At the PBEsol level, TaNb2VC4 [P3m1] (remark: without LO-TO splitting) shows a highest optical phonon frequency at Γ of 720 cm-1.
According to PBEsol, Ca2ThS4 [Cmmm] (-1.5% uniaxial strain along [001]) (remark: without LO-TO splitting) has a highest optical phonon frequency at Γ of 282 cm-1.
At the PET-OMAD-S+D3(BJ) (machine-learned potential) level, Al₂GaInSb₄ [P4̄m2, No. 115] (at a pressure of 1 GPa) (remark: without LO-TO splitting) shows a highest optical phonon frequency at Γ of 340 cm-1.
According to LDA, SSe₅Zr₃ [P3m1, No. 156] (remark: without LO-TO splitting) has a highest optical phonon frequency at Γ of 316 cm-1.
According to MACE-MPA-0 (machine-learned potential), AlGaP₃Tl [P3m1, No. 156] (remark: without LO-TO splitting) has a highest optical phonon frequency at Γ of 423 cm-1.
At the PBEsol level, AgCu₃ [Cmmm, No. 65] (remark: without LO-TO splitting) shows a highest optical phonon frequency at Γ of 253 cm-1.
According to r2SCAN, CrMo₄ [I4/m, No. 87] (remark: without LO-TO splitting) has a highest optical phonon frequency at Γ of 275 cm-1.
According to r²SCAN+D3(BJ), BrGa₂IS₂ [Pmm2, No. 25] (remark: without LO-TO splitting) has a highest optical phonon frequency at Γ of 353 cm-1.
According to PBEsol, Cd₂GeP₄Sn [I4̄, No. 82] ((100) plane strained biaxially by +3.6%, remaining dimensions unchanged) (remark: without LO-TO splitting) has a highest optical phonon frequency at Γ of 325 cm-1.
At the PBEsol level, Al₃InSb₄ [Pmm2, No. 25] (remark: without LO-TO splitting) shows a highest optical phonon frequency at Γ of 324 cm-1.
At the r2SCAN level, AlBO₄Zn [I4̄, No. 82] (at a pressure of 8 GPa) (remark: without LO-TO splitting) shows a highest optical phonon frequency at Γ of 976 cm-1.
At the MACE-MPA-0+D3(BJ) (machine-learned potential) level, BaSr2NiO4 [C2/c] (remark: without LO-TO splitting) shows a highest optical phonon frequency at Γ of 523 cm-1.